* Li₂AuTaSe₂S₂ (Fmm2, No. 42), with the lattice vectors of Li₂AgTaSe₂S₂: r2SCAN0 calculated direct gap Eg,dir 2.715 eV
* LaMgPS (R-3m, No. 166): PET-MAD-S 1.6 (machine-learned potential) ΔEf -1.7 eV atom⁻¹
* Cs₃Cu₂I (P4/mmm, No. 123): PBEsol ΔEf -0.2 eV atom⁻¹
* TaV₅Rh₂ (P-4m2, No. 115), (001)-plane biaxial strain: -2%: BEEF-vdW calculated bandgap 0.0 eV
* W₃Al (P4/mmm, No. 123), with the lattice vectors of Nb₃Al: PBEsol density of states within about 0.2 eV of the Fermi energy 0.876 states/eV per atom, average Fermi velocity 3.346 10⁵ m/s
* LiMnAs (P4/nmm, No. 129), (100)-plane biaxial strain: -0.5%: LDA (remark: doubtful: the gap is so narrow that the bands may be crossed or inverted) calculated bandgap 0.1 eV
* EuNi₄Sb₂ (I4/mcm, No. 140): PBEsol calculated bandgap 0.0 eV
* Ru₆Cu₂IrCo₆ (Cm, No. 8), -1.6% strain applied along the [001] axis: PET-OMat-S (machine-learned potential) (remark: not the ground state) volume per atom 12 Å^3/atom
* BaGe3O4 (P-62c), +2.4% biaxial strain in the (10-10) plane, other dimensions held: B3LYP calculated bandgap 3.7 eV
* V₂Fe (I4/mmm, No. 139): PET-OMat-S (machine-learned potential) volume per atom 12 Å^3/atom
* Zr₂Nb₂Ge₃ (C2/m, No. 12): HSE06 density of states within about 0.2 eV of the Fermi energy 0.334 states/eV per atom
* Pb₃CdS₂Se₂ (R3m, No. 160), (11-20)-plane biaxial strain: -0.75%: PBEsol hole effective mass mh* harmonically averaged over directions 0.245 m_0, strain energy Es 0.864 meV atom⁻¹, average in-plane normal stress (+ tensile, − compressive) -0.678 GPa
* Hf2TiAl3C2 (P3m1): PET-OMat-S (machine-learned potential) (remark: without LO-TO splitting) maximum zone-center phonon frequency (no LO-TO splitting) 620 cm⁻¹
* Sn₅SSe₃Te (I4mm, No. 107): PET-OMAD-S (machine-learned potential) volume per atom 27 Å^3/atom
* In2PAs (P3m1): r2SCAN θD^el 272.3 K
* LuGaSn₂ (P4/nmm, No. 129): HISS (remark: without LO-TO splitting) maximum zone-center phonon frequency (no LO-TO splitting) 165 cm⁻¹
* TiPd₂Ag₄ (C2/m, No. 12), -1% strain applied along the [010] axis: PBEsol volume per atom 16 Å^3/atom
* Ba₂Mg₄Cu₂ZnCd (P4mm, No. 99): r2SCAN (remark: doubtful) density of states within about 0.4 eV of the Fermi energy 0.584 states/eV per atom
* Mo₂Co (I4/mcm, No. 140): PBEsol density of states within about 0.2 eV of the Fermi energy 1.075 states/eV per atom
* TiZn₇ (Fm-3m, No. 225): PET-OMAD-S (machine-learned potential) isotropic shear modulus μ (Hill approximation) 33.18 GPa, Hill Young's modulus EH 88.54 GPa, C11 114.9 GPa, C12 76.04 GPa, C44 47.49 GPa, Hill-averaged Poisson ratio 0.334
* Ti₃MoSi₄C₈ (R3m, No. 160): PBEsol volume per atom 12 Å^3/atom
* V₃Se₂Te₄ (P3m1, No. 156): r2SCAN+D3(BJ) magnetic moment 0.3 Bohr magnetons per atom
* Ba2CaCu2Tl2O8 (I4/mmm), +2.4% uniaxial strain along [100]: PET-MAD-S 1.6 (machine-learned potential) strain energy Es 3.297 meV atom⁻¹, stress along the uniaxial loading direction (positive for tension) 2.922 GPa
* BaMgSn₂O₆ (R3, No. 146): MS1 electron effective mass m* 0.30 m_0